DFT results

## NaPr2(SO4)2F3 (C2/c)
DFT (r2SCAN) results
F_vib(50 K): 78 meV/atom
F_vib(100 K): 77 meV/atom
F_vib(200 K): 66 meV/atom
F_vib(298 K): 49 meV/atom
F_vib(600 K): -39 meV/atom
F_vib(1000 K): -208 meV/atom